According to r²SCAN+rVV10, the (0001) surface of BaInGeH (space group R3m) has a surface energy per unit area of 0.41 J/m^2.
According to r2SCAN, the (111) surface of NaMgPtSn (space group F-43m) has a surface energy per unit area of 0.51 J/m^2.
According to PBE, the (001) surface of CsRh2Pb2 (space group I4/mmm) has a surface energy per unit area of 0.21 J/m^2.
According to r2SCAN, the (001) surface of SrNiN (space group P4_2/mmc) (NSP calculation) has a surface energy per unit area of 1.22 J/m^2.
According to PBE, the (111) surface of fcc U has a surface energy per unit area of 1.58 J/m^2.
According to r²SCAN+rVV10, the (10-10) surface of CuSCN (space group P6_3mc) has a surface energy per unit area of 0.25 J/m^2.
At the r2SCAN level, the (11-21) surface of Al3BPN3 (space group P3m1) shows a surface energy per unit area of 2.33 J/m^2.
According to PBE, the (111) surface of BaPt2 (space group Fd-3m) (alternate slab termination) has a surface energy per unit area of 0.84 J/m^2.